We ran rev-vdW-DF2 on the reaction Ru(CH2CHCHCH2)(PhEt)* → Ru(PhEt)* + CH2CHCHCH2* on Ru(10-15) precovered with 5.9 NH per nm² (1.69 nm² cell, PhEt: ethylbenzene) (remark: the layer rearranges into a higher form than its reference, and a lower one may exist; the search may have missed a lower arrangement of the layer) and found that its Ru-C separation at the saddle point for the dissociating bond is 2.96 Å, its ν_imag of the transition state (magnitude, slab frozen) is 67 1/cm, its net Bader charge of the adsorbate at the transition state is -0.72 e and its ZPE correction to Ea,fwd is -0.03 eV.